Simulation summary

harmonic transition-state theory on RPBE//rev-vdW-DF2 run on the reaction CH2C(C)CH* → CH2C(C)C* + H* on Ru(0001) finished: 200 °C forward rate constant, log10(k/s⁻¹) = 5.2, 300 °C forward rate constant, log10(k/s⁻¹) = 6.6, 400 °C forward rate constant, log10(k/s⁻¹) = 7.6, log10 of the reverse reaction rate per site in s⁻¹ at unit coverages and 300 °C = 8.4
harmonic transition-state theory on rev-vdW-DF2 run on Al(CH3)2Cl + CuI → Al(CH3)2ClI + Cu reaction with all species adsorbed on Al-terminated θ-CuAl2(001) (remark: this method missed its lab check on barriers; only an estimate, as no saddle converged) finished: log10 k_fwd (s⁻¹ per site, unit coverages) at 200 °C = 4.3, log10 k_fwd (s⁻¹ per site, unit coverages) at 300 °C = 5.5, log10 k_fwd (s⁻¹ per site, unit coverages) at 400 °C = 6.4
harmonic transition-state theory on rev-vdW-DF2 run on surface reaction NH3* + O* ⟶ NH2* + OH* on the Rh(211) slab (remark: this method missed its lab check on barriers; a lower minimum lies just before the saddle) finished: log10 k_fwd (s⁻¹ per site, unit coverages) at 200 °C = 4.7, log10 k_fwd (s⁻¹ per site, unit coverages) at 300 °C = 6.0, log10 k_fwd (s⁻¹ per site, unit coverages) at 400 °C = 6.9
harmonic transition-state theory on optB88-vdW//rev-vdW-DF2 run on the reaction Si2H6* → 2 SiH3* on Mo(110) precovered with 5.3 Cl per nm², 1.12 nm² cell (remark: the same calculation in rev-vdW-DF2 missed its lab check on clean surfaces' barriers; an adsorbate has partly split; it may split as it lands; the layer rearranges into a higher form than its reference, and a lower one may exist) finished: 200 °C forward rate constant, log10(k/s⁻¹) = 8.6, 300 °C forward rate constant, log10(k/s⁻¹) = 9.4, 400 °C forward rate constant, log10(k/s⁻¹) = 9.9
harmonic transition-state theory on optB88-vdW//rev-vdW-DF2 run on reaction NH3* + F* → NH2* + HF* on Ir(111) precovered with 7.8 F per nm², 1.03 nm² surface supercell (remark: the same calculation in rev-vdW-DF2 missed its lab check on clean surfaces' barriers; a lower path, on which other bonds change too, may exist; may be too fast, as any rise to the separated fragments isn't counted) finished: log10 k_fwd (s⁻¹ per site, unit coverages) at 200 °C = -4.7, log10 k_fwd (s⁻¹ per site, unit coverages) at 300 °C = -1.5, log10 k_fwd (s⁻¹ per site, unit coverages) at 400 °C = 0.8
harmonic transition-state theory on RPBE//rev-vdW-DF2 run on bond scission of adsorbed CH3N(CH2)NH2 that gives CH3N(CH)NH2* and H* on tungsten (110) finished: 200 °C forward rate constant, log10(k/s⁻¹) = 9.4, 300 °C forward rate constant, log10(k/s⁻¹) = 10.1, 400 °C forward rate constant, log10(k/s⁻¹) = 10.6, log10 of the reverse reaction rate per site in s⁻¹ at unit coverages and 300 °C = 2.8
harmonic transition-state theory on optB88-vdW//rev-vdW-DF2 run on the reaction CH3C(O)CHC(O)CHO* + O* → CH3C(O)CHC(O)CO* + OH* on Cu(111) (remark: the same calculation in rev-vdW-DF2 missed its lab check on barriers; the barrier may be too low, as DFT didn't follow the whole path) finished: log10 k_fwd (s⁻¹ per site, unit coverages) at 200 °C = 6.1, log10 k_fwd (s⁻¹ per site, unit coverages) at 300 °C = 7.6, log10 k_fwd (s⁻¹ per site, unit coverages) at 400 °C = 8.7, log10 of the reverse reaction rate per site in s⁻¹ at unit coverages and 300 °C = 5.1
harmonic transition-state theory on rev-vdW-DF2 run on AlH(CH3)Br* → AlHBr* + CH3* on the Al-terminated γ-TiAl (110) surface (remark: this method missed its lab check on barriers) finished: 200 °C forward rate constant, log10(k/s⁻¹) = 8.1, 300 °C forward rate constant, log10(k/s⁻¹) = 8.8, 400 °C forward rate constant, log10(k/s⁻¹) = 9.4, log10 of the reverse reaction rate per site in s⁻¹ at unit coverages and 300 °C = 11.6, log10 of the reactive sticking coefficient at 300 °C = 0.0
harmonic transition-state theory on optB88-vdW//rev-vdW-DF2 run on AlF2* dissociation to AlF* + F* on the NiAl(110) surface exposing both Al and Ni (remark: the same calculation in rev-vdW-DF2 missed its lab check on barriers) finished: 200 °C forward rate constant, log10(k/s⁻¹) = 4.7, 300 °C forward rate constant, log10(k/s⁻¹) = 6.2, 400 °C forward rate constant, log10(k/s⁻¹) = 7.2, log10 of the reverse reaction rate per site in s⁻¹ at unit coverages and 300 °C = 12.4
harmonic transition-state theory on RPBE//rev-vdW-DF2 run on the reaction SiI2* → SiI* + I* on Si-terminated C49-TiSi2(021) (axes a < c < b) (remark: an adsorbate has partly split; the saddle has no imaginary mode on a rigid slab) finished: 200 °C forward rate constant, log10(k/s⁻¹) = 12.1, 300 °C forward rate constant, log10(k/s⁻¹) = 12.1, 400 °C forward rate constant, log10(k/s⁻¹) = 12.1
harmonic transition-state theory on r²SCAN+rVV10//rev-vdW-DF2 run on reaction Al(N(CH3)2)3* + ScCp2Cl* → Al(N(CH3)2)3Cl* + ScCp2* on Al/Sc-terminated Al3Sc(111) (remark: the same calculation in rev-vdW-DF2 missed its lab check on barriers) finished: log10 k_fwd (s⁻¹ per site, unit coverages) at 200 °C = -2.9, log10 k_fwd (s⁻¹ per site, unit coverages) at 300 °C = -0.5, log10 k_fwd (s⁻¹ per site, unit coverages) at 400 °C = 1.2, log10 of the reverse reaction rate per site in s⁻¹ at unit coverages and 300 °C = 2.5
harmonic transition-state theory on rev-vdW-DF2 run on scission of SiHF2* into SiF2* and H* on the (100) face of the δ phase of Ni2Si terminated by Ni (axes b < a < c) (remark: this method missed its lab check on barriers) finished: 200 °C forward rate constant, log10(k/s⁻¹) = 10.5, 300 °C forward rate constant, log10(k/s⁻¹) = 11.1, 400 °C forward rate constant, log10(k/s⁻¹) = 11.5
harmonic transition-state theory on r²SCAN+rVV10//rev-vdW-DF2 run on dissociation of adsorbed Mo(PF3)2 into adsorbed Mo(PF3) and PF3 on the Si-terminated Mo3Si(110) surface (remark: the same calculation in rev-vdW-DF2 missed its lab check on barriers) finished: 200 °C forward rate constant, log10(k/s⁻¹) = -0.4, 300 °C forward rate constant, log10(k/s⁻¹) = 2.1, 400 °C forward rate constant, log10(k/s⁻¹) = 3.9, log10 of the reverse reaction rate per site in s⁻¹ at unit coverages and 300 °C = 3.2
harmonic transition-state theory on r²SCAN+rVV10//rev-vdW-DF2 run on the reaction CH2OH* → CH2* + OH* on Si-terminated IrSi(011) (axes b < a < c) (remark: the same calculation in rev-vdW-DF2 missed its lab check on barriers) finished: 200 °C forward rate constant, log10(k/s⁻¹) = 12.3, 300 °C forward rate constant, log10(k/s⁻¹) = 12.5, 400 °C forward rate constant, log10(k/s⁻¹) = 12.6, log10 of the reverse reaction rate per site in s⁻¹ at unit coverages and 300 °C = -1.7
harmonic transition-state theory on rev-vdW-DF2 run on reaction Hf(N(CH3)2)2(NH)* + H* → Hf(N(CH3)2)(NH)* + HN(CH3)2* on Hf/N-terminated HfN(100) (remark: this method missed its lab check on barriers; the program warned about an electronic state; the saddle is only one stage's, and another may be higher; DFT didn't follow the whole path) finished: log10 k_fwd (s⁻¹ per site, unit coverages) at 200 °C = -11.4, log10 k_fwd (s⁻¹ per site, unit coverages) at 300 °C = -6.8, log10 k_fwd (s⁻¹ per site, unit coverages) at 400 °C = -3.6, log10 of the reverse reaction rate per site in s⁻¹ at unit coverages and 300 °C = 2.3
harmonic transition-state theory on RPBE//rev-vdW-DF2 run on bond cleavage in MoO2(NH2)Br* yielding MoO2(NH2)* and Br* on the Mo/N-terminated (001) facet of β-phase Mo2N finished: 200 °C forward rate constant, log10(k/s⁻¹) = 10.0, 300 °C forward rate constant, log10(k/s⁻¹) = 10.5, 400 °C forward rate constant, log10(k/s⁻¹) = 10.9, log10 of the reverse reaction rate per site in s⁻¹ at unit coverages and 300 °C = 12.0